Formula & Space group & Case & Method & Remark & Result \\
\hline
ZnInGaO$_{4}$ & R3m, rhombohedral & substitutional Gd impurity at the Zn site, ordered model, q = +1, n$_{def}$ = 1×10²⁰ cm⁻³, without phonon-carrier scattering & r²SCAN + T-matrix and Boltzmann transport & this method missed its lab check on dopants that give free carriers; the defect's scattering is probably a little low; the real, disordered material conducts heat much less well & phonon thermal conductivity normal to the c-axis at 300 K 18.1 W/(m K); κ$_{L}$ ∥ c at 300 K 12.0 W/(m K) \\
wurtzite ZnO & P63mc & Br on O's site, charge +1, no free-carrier scattering, 1e20 defects/cm³, averaged over directions & r²SCAN + T-matrix and Boltzmann transport & this method missed its lab check on dopants that give free carriers; the defect's scattering is probably a little low & κ$_{L}$ (300 K, defect IFC perturbation only) 35.3 W/(m K) \\
α-Al2O3 & R-3c & H on O's site, charge -2, 1 unpaired electron, H relaxed off the site, like an interstitial beside a vacancy, no free-carrier scattering, 1e20 defects/cm³, averaged over directions & r²SCAN + T-matrix and Boltzmann transport & this method missed its lab check on dopants that give free carriers; the defect's scattering is probably a little low; leaves out scattering by the defect's spin or reorientation & phonon thermal conductivity k$_{ph}$ at 300 K for a Casimir length of 20 nm 10.1 W/(m K); phonon thermal conductivity k$_{ph}$ at 300 K for a Casimir length of 100 nm 14.9 W/(m K); phonon thermal conductivity k$_{ph}$ at 300 K for a Casimir length of 1000 nm 20.8 W/(m K) \\
4H-SiC & - & Zn at an interstitial site, direction-averaged, 4H stacking, 1 × 10²⁰ uncharged defects per cm³ & PBEsol (partly with r²SCAN force constants) + T-matrix and Boltzmann transport & the same calculation in r2SCAN missed its lab check; from a small supercell, whose images affect the defect strongly & phonon thermal conductivity k$_{ph}$ at 300 K for a Casimir length of 20 nm 23.6 W/(m K); phonon thermal conductivity k$_{ph}$ at 300 K for a Casimir length of 100 nm 47.8 W/(m K); phonon thermal conductivity k$_{ph}$ at 300 K for a Casimir length of 1000 nm 76.0 W/(m K) \\